DFT results

zirconium beryllium silicide ZrBeSi (P63/mmc), (10-12) slab | PET-MAD, on a structure that it relaxed and DFT didn't | adsorption energy of atomic nitrogen with the structure optimized and evaluated by a machine-learning potential -2.34 eV